DFT results

HSE06 on r2SCAN geometries predicts that an O atom (bonded to 2 In, 1 Ga and 1 Zn at 1.83 to 2.27 Å) in amorphous InGaZnO4 cooled from the melt at 270 K/ps (defect-free, quenched sample 6) (remark: such values missed their lab check; a learned potential made the glass) has a quadrupole coupling C_Q of ¹⁷O of -1.58 MHz.